Computed values

beta-Ga2O3 in C2/m, Pd on Ga's site, charge 0, spin 1/2, on the Ga site with 6 O at a mean 2.00 Å, about C1 symmetry, nucleus: Pd with 6 O at 2.00 to 2.23 Å, part of the defect and with the most spin
functional: r2SCAN on HSE06 geometries
remark: transition-metal guests' couplings missed their lab check; the orbital term is left out, and may be large
Pd-105 anisotropic hf coupling b (A_parallel = a_iso + 2b): -34.9 MHz